Computed values

crystal & space group & theory & conductivity with 10¹⁹ holes per cm³ at 300 K by AMSET [S/cm] \\
\hline
RbLiS & P4/nmm & DFT (r2SCAN) & 9 \\